Simulation summary

Task: estimate the DFT-r2SCAN result for orthorhombic AgAlSTe (space group I2<sub>1</sub>2<sub>1</sub>2<sub>1</sub>).
Answer: mean electron effective mass 0.22 electron masses

Task: estimate the DFT-r2SCAN result for cubic CaZnSn(110) surface (space group F-43m) (thickness t = 9.3 Å) (remark: doubtful: the gap is so narrow that the bands may be crossed or inverted).
Answer: theoretical smallest direct gap 0.379 eV

Task: estimate the DFT-PBEsol result for Fe2GeSi (space group P4/mmm).
Answer: elastic constant C33 378.1 GPa, elastic constant C44 55.65 GPa, Poisson's ratio (Hill average) 0.345, longitudinal speed of sound in a polycrystal 6.446 km/s, transverse speed of sound in a polycrystal 3.138 km/s and elastic Debye temperature 473.0 K

Task: estimate the HISS result for the (0001) surface of MgPd4Sn2 (space group R-3m) (14.5 Å film).
Answer: work function 4.4 eV

Q: What does AM05 give for neutral Mg on the Rh site (Mg<sub>Rh</sub>) in tetragonal Mg<sub>2</sub>RhAu (space group P4/mmm) (pure-element reservoirs, 32-atom supercell) (remark: doubtful: it includes the strain energy of another functional's geometry)?
A: The formation energy is 1.0 eV.

Q: What does HISS give for rhombohedral Zr<sub>2</sub>Ni<sub>3</sub>Sn<sub>2</sub>(11-20) surface (space group R3m) (thickness t = 6.5 Å)?
A: The work function is 4.2 eV.

Q: What does DFT-r2SCAN give for F substituting for O in BaCuO2 (space group P4/mmm) (1 in 16)?
A: The lattice constant a is 3.996 Å, the lattice constant c is 3.807 Å, the mean distance from the doped site to its 2 nearest neighbours is 2.142 Å and the change in volume per atom is 0.845 %.

Task: estimate the DFT-r2SCAN result for rhombohedral Ta<sub>2</sub>Nb<sub>2</sub>C<sub>3</sub>(11-20) surface (space group R-3m) (thickness t = 7.8 Å).
Answer: work function 3.7 eV

Q: What does PBEsol+DMFT give for cubic Rh<sub>2</sub>NiAl(110) surface (space group Fm-3m) (thickness t = 10.4 Å)?
A: The theoretical band gap is 0.0 eV.

Task: estimate the DFT (LDA) result for neutral Mo on the Se site (Mo<sub>Se</sub>) (site 4 of 4) in monoclinic ordered MoS<sub>0.25</sub>SeTe<sub>0.75</sub> (space group Cm) (simulation box of 24 atoms).
Answer: net spin moment of the cell 2 μB and largest spin moment on one atom 1.765 μB

Q: What does DFT-r2SCAN give for a neutral vacant Cu site (Va<sub>Cu</sub>) (site 3 of 3) in tetragonal Ti<sub>4</sub>Cu<sub>3</sub>Al (space group P4mm) (pure-element reservoirs, 32-atom supercell)?
A: The formation energy is 1.3 eV.

Task: estimate the DFT-PBEsol result for N substituting for C in Al2CO (space group P-4m2) (1 in 8) (remark: doubtful).
Answer: net spin moment of the cell 0.333 μB and largest spin moment on one atom 0.005 μB

Q: What does SCAN+rVV10 give for trigonal PtSeS (space group P3m1)?
A: The energy of mixing from PtS2 and PtSe2 in the P-3m1 structure is 12.15 meV/atom.

Q: What does PBEsol+DMFT give for hexagonal CoAl<sub>3</sub>(0001) surface (space group P6<sub>3</sub>/mmc) (thickness t = 3.7 Å)?
A: The largest lasting moment of a d shell in the paramagnet is 0.255 μB, the largest instantaneous moment of a d shell is 1.374 μB and the mass enhancement of the quasiparticles is 1.263.

Task: estimate the DFT-HSE06 result for tetragonal SrAg<sub>2</sub>GeSi (space group I4mm).
Answer: density of states within about 0.4 eV of the Fermi level 0.266 states/eV per atom

Task: estimate the DFT (LDA) result for hexagonal MgCuAs(10-10) surface (space group P6<sub>3</sub>mc) (thickness t = 17.7 Å).
Answer: work function 4.8 eV